Calculated properties

Within HSE03, Ta2ZrC [Cmmm, orthorhombic] is found to have an electronic density of states near the Fermi level (within about 0.2 eV) of 0.488 states/eV per atom and an average v_F of 4.285 10⁵ m/s.